According to HSE06 on r2SCAN geometries, a hydroxyl's O at interstitial H (charge +1) in amorphous InGaZnO4 with a low mass density of 5.24 g cm⁻³ (remark: such values missed their lab check; a learned potential made the glass; some sites aren't minima in HSE06; some sites include a lasting rearrangement of the glass) has an average absolute ¹⁷O quadrupole coupling constant C_Q for the 5 sites where O is bonded to 1 In and 1 Ga of 6.67 MHz and a mean abs(C_Q) of ¹⁷O over 3 sites coordinated by 3 Zn of 5.81 MHz. At the HSE level, a nitrogen dopant on an oxygen site paired with a gallium dopant on a magnesium site in magnesia (Fm-3m) (charge -1, spin 1/2, about C4v symmetry, nucleus: Mg with 1 N at 2.08 Å and 5 O at 2.12 to 2.13 Å, 3.98 Å from the atom with the most spin) (remark: this charge is never the stable one) shows a ²⁵Mg NQCC of -5.69 MHz, an EFG asymmetry parameter η of 0.00, a net spin within the atom's Voronoi cell of 0.011 electrons, a s-orbital spin population in the atom's PAW sphere of 0.003 electrons, a spin-up minus spin-down p occupation in the atom's PAW sphere of 0.002 electrons and a Nd↑ − Nd↓ in the atom's PAW sphere of 0.001 electrons. At the HSE level, Ge on Si's site near the interface of HfO2/SiO2 on Si(001) (0.7 Å into the amorphous SiO2 from interface 2, the first interface of SiO2 with HfO2, at a site bonded to 4 O) (remark: one site in one model) shows a total spin magnetisation in charge state -2 of 0.00 μB, a Ge–O bond length, the shortest bond of the Ge atom, in charge state -2 of 1.847 Å and an IAO partial charge on Ge (charge state -2) of 0.86 e. According to r2SCAN+rVV10, a surface O atom (bonded to H and 2 Hf, and to Ta of the adsorbate; 2.4 Å below the adsorbate-free surface's top heavy atom) beside intact adsorbed TaF5 on amorphous HfO2 bearing 6.7 OH groups per square nanometer (coverage 0.84 per nm²) (remark: one small patch, and a learned potential made the glass) has an interatomic distance between bonded O and H atoms of 0.96 Å, a shortest O–Hf bond of 2.25 Å, a largest bond length d(O–Hf) of 2.42 Å and an oxygen–tantalum bond distance to the adsorbate of 2.10 Å.